Simulation summary

ZrCeSr2O6 (R3) | r2SCAN | E_ST (electron): 0.86 eV | separation between the self-trapped electron level and the bottom of the conduction band: 1.65 eV | energy gain from electron self-localization on a metal or metalloid atom: 0.86 eV
Co9Ge (P21/m) | r2SCAN | density: 9.13 g/cm3 | energy relative to competing phases: 74 meV per atom | cohesive energy E_c: 4.59 eV atom⁻¹ | D(E_F): 0.78 per eV per atom
W2ZnCaNa8N8 (C2), (10-1) surface | r2SCAN | γ_surf: 1.08 J/m²
Ga6Sc (P4/nbm) | r2SCAN | enthalpy of formation: -0.24 eV atom⁻¹
Sr14Sn3As12 (R3) | HSE06 | theoretical energy gap: 1.48 eV
Pt5Pr (P6/mmm) | r2SCAN | bulk elastic modulus: 199 GPa
In2Ir4SrGe4 (I-42m) | HSE06 | enthalpy of formation: -0.61 eV atom⁻¹
AgTe3 (Im-3m) | r2SCAN+rVV10 | density: 7.27 g/cm3 | energy relative to competing phases: 11 meV per atom | cohesive energy E_c: 2.69 eV atom⁻¹ | D(E_F): 0.61 per eV per atom